Compound, System, Method, Remark, Result
amorphous In-Zn oxide (In:Zn = 1:3), "54 Zn atoms, defect-free, quenched sample 5", r2SCAN meta-GGA, such values missed their lab check; a learned potential made the glass, all-site mean magnitude of C_Q (eQV_zz/h) for ⁶⁷Zn 20.5 MHz; average absolute ⁶⁷Zn NQCC (C_Q) across the 49 sites bonded to 4 O atoms 21.2 MHz; average absolute ⁶⁷Zn NQCC (C_Q) across the 4 sites bonded to 5 O atoms 13.5 MHz
a-InZnO (In:Zn = 5:1), "12 Zn atoms, defect-free, quenched sample 6", HSE06 on r2SCAN geometries, such values missed their lab check; a learned potential made the glass, all-site mean magnitude of C_Q (eQV_zz/h) for ⁶⁷Zn 21.9 MHz; average absolute ⁶⁷Zn NQCC (C_Q) across the 10 sites bonded to 4 O atoms 22.7 MHz
amorphous oxide with a metal composition of In:Ga:Zn = 3:2:1, "12 Zn atoms, defect-free, quenched sample 7", HSE06 on r2SCAN geometries, such values missed their lab check; a learned potential made the glass, all-site mean magnitude of C_Q (eQV_zz/h) for ⁶⁷Zn 21.6 MHz; average absolute ⁶⁷Zn NQCC (C_Q) across the 10 sites bonded to 4 O atoms 21.9 MHz